Calculated properties

formula; space group; case; functional; remark; result
trigonal Mo3 Nb4 V2; P-3m1; (11-20) face, 4.5 Å thick film; hybrid DFT (HSE06); -; calculated band gap 0.00 eV
CdSn4Se5; I4/mmm; (110) surface, 11.8 Å film; SCAN+rVV10; doubtful: it includes the strain energy of another functional's geometry; surface formation energy 0.22 J/m^2